| crystal | case | functional | remark | site spin magnetisation (Voronoi-cell integration) [electrons] | l = 0 projected spin population in the atom's PAW sphere [electrons] | PAW-sphere p spin population of the atom [electrons] |
|---|---|---|---|---|---|---|
| Si | substitutional rhenium atom, charge 0, spin 1/2, about D2d symmetry, nucleus: Si with 4 Si at 2.35 to 2.37 Å, 3.86 Å from the atom with the most spin, mean of 4 alike | hybrid DFT (HSE06) | a mean over unlike nuclei or directions | 0.006 | 0.001 | 0.003 |